Computed values

* rhombohedral potassium cadmium phosphide (K4CdP2) (R-3m), temperature: 300: Boltzmann equation in PET-MAD, on a structure that the potential relaxed and DFT didn't mean LTC at 300 K (phonon Boltzmann equation, machine-learned force field) 1.19 W/m·K, phonon thermal conductivity in the direction of highest conductivity at 300 K from Boltzmann transport calculations with an ML potential 1.21 W/m·K, lowest directional lattice thermal conductivity at 300 K from the Boltzmann transport equation with a machine-learning interatomic potential 1.17 W/m·K, highest-to-lowest directional ratio of lattice thermal conductivity κl at 300 K obtained by solving the BTE with a machine learning potential (MLP) 1.03, κL,avg (300 K, isotopically pure, BTE, MLIP) 1.20 W/m·K, mean relative phonon linewidth at 300 K (BTE, machine-learning potential) 4.7 %